Within PBE, an atomically thin sheet of Zr2HfSe6 (space group R-3) (3-layer) is found to have a valence band maximum below the vacuum level of 5.69 eV.

an Al2GaAs3(010) slab (space group Imm2) (t_film = 18.1 Å) was studied in r2SCAN, where its calculated smallest direct gap equals 1.930 eV.

CsK3Pd2Cl8 (space group Fmmm) was studied in PET-OMAD-S (machine-learned potential), where its VRH shear modulus G equals 7.40 GPa, its polycrystalline Young's modulus (Hill) equals 18.59 GPa, its highest Gamma-point phonon wavenumber of the calculated cell equals 331.0 1/cm, its mixing enthalpy with respect to P4/mmm Cs2PdCl4 and P4/mmm K2PdCl4 equals 5.645 meV atom⁻¹, its Poisson's ratio ν_H in the Hill approximation equals 0.255 and its isotropic aggregate V_P equals 2.785 km s⁻¹.

a LaSO(110) slab (space group Cmce) (t_film = 8.0 Å) was studied in BLYP+D3(BJ) (remark: doubtful: it includes the strain energy of another functional's geometry), where its E_surf equals 1.50 J m-2.

Within PBE+D4, a Bi3SbS2Te4(010) slab (space group Cm) (t_film = 8.4 Å) is found to have a CBM depth below vacuum of 4.14 eV.

A (110) thin film of hafnium(IV) carbide (with a thickness of about 10 Å) was studied in PBEsol, where its electron work function equals 3.60 eV.

Within PET-MAD-S 1.6 (machine-learned potential), Sn2GeSeTe2 (space group P3m1) is found to have a formation energy per atom of -0.23 eV per atom.

PbSiC2 (space group P3m1) was studied in PBEsol (remark: doubtful), where its direction-averaged optical dielectric constant equals 10.64 and its orientationally averaged refractive index in the long-wavelength limit equals 3.263.

Within PBE, Sc2LiNaTe4 (space group P4/mmm) is found to have a lattice parameter a of 6.020 Å and a cell length c of 5.844 Å.

An atomically thin sheet of indium(II) sulfide was studied in LDA, where its CBM depth below vacuum equals 4.86 eV.

The (100) surface of HfO2 (space group Pca21) (7.8 Å film) was studied in r2SCAN, where its calculated smallest direct gap equals 4.618 eV. In experiments on bulk HfO2 (phase not stated), the smallest direct gap is 5.9 eV.

Within SevenNet-0 (machine-learned potential), ordered In0.5Al0.5Sb (space group R3m) is found to have a formation energy per atom of -0.14 eV per atom.

a zinc monoxide(10-10) slab (t_film = 11.4 Å) was studied in HSE06@PBE, where its calculated smallest direct gap equals 2.566 eV. In the lab, bulk ZnO (P63mc) shows a band gap of 3.2 eV (bulk).

Within r2SCAN, a neutral selenium vacancy (13-fold site) in a sheet of HfSrSe6 (cell size N_atoms = 32) (remark: doubtful) is found to have an electronic density of states near the Fermi level (within about 0.4 eV) of 0.257 states/eV per atom.

Within r2SCAN, Ge substituting for Ga in GaP (space group P3m1) (1 in 18) (remark: doubtful: it includes the strain energy of another functional's geometry) is found to have an energy of substitution of 1.80 eV.

Within r2SCAN, SiGeC4N8 (space group P-43m) is found to have a calculated VBM–CBM gap of 4.96 eV.

Within PET-MAD-S 1.6 (machine-learned potential), MoNb2TiN4 (space group P-3m1) is found to have a stiffness matrix element C44 of 209.3 GPa.

The (010) surface of SnSiO4 (space group Cmmm) (6.4 Å film) was studied in MACE-MPA-0+D3(BJ) (machine-learned potential), where its E_surf equals 1.31 J m-2.

Within PBEsol, Cd2P3Cl (space group C2/c) (remark: doubtful: differences from other cells or methods may come from unequal k-meshes, smearings or other settings) is found to have a static k value of 14.8.

Within HSE06@PBE, an atomically thin sheet of dibismuth tritelluride (space group R-3m) (2-layer) is found to have a calculated smallest direct gap of 0.859 eV. Measurements on bulk Bi2Te3 (R-3m) find a smallest direct gap of 0.18 eV.

Within PBEsol, Mn3Pt (space group P63/mmc) is found to have a formation energy per atom of -0.24 eV per atom.

Within HSE06, a neutral hydrogen vacancy (site 1 of 2) in LiH2N (space group C2) (cell size N_atoms = 32) (remark: doubtful) is found to have a calculated max. energy gap near E_F of 2.692 eV.

Within PBE, arsenic replacing carbon in ZnSiCS (space group R3m) (site fraction 1/7) is found to have an electronic density of states near the Fermi level (within about 0.4 eV) of 0.240 states/eV per atom.

GeSiCSn (space group R3m) was studied in WC, where its electronic density of states near the Fermi level (within about 0.2 eV) equals 0.039 states/eV per atom.